DFT results

1. Al3ZnAg4La2 in C222, Ge atom occupying an Al lattice site (Ge(Al)) (4-fold site), 1 out of 9: optPBE-vdW (remark: doubtful: it includes the strain energy of another functional's geometry) energy of substitution -0.12 eV